Simulation summary

Formula	System	Functional	Result
solid Os(C7H10)(C6H6) (C7H10 has SMILES CC1=CCCC=C1)	molecular crystal, space group P212121, 4 formula units per primitive cell, hypothetical packing copied from the Ru analogue	rev-vdW-DF2	mean Os–C bond distance 2.211 Å; nearest H–H distance between neighbouring molecules 2.08 Å; shortest C···H contact between neighbouring molecules 2.69 Å; nearest C–C distance between neighbouring molecules 3.57 Å
solid Os2(C5HF6N2)2(CO)6 (C5HF6N2 has SMILES FC(F)(F)c1cc(C(F)(F)F)[n-]n1)	molecular crystal, space group P-421m, 2 formula units per primitive cell	rev-vdW-DF2	mean Os–C bond distance 1.920 Å; mean Os–N bond distance 2.134 Å; mean bridged Os-Os distance 2.788 Å; shortest O···C contact between neighbouring molecules 3.16 Å; shortest O···N contact between neighbouring molecules 3.06 Å; nearest F–F distance between neighbouring molecules 2.92 Å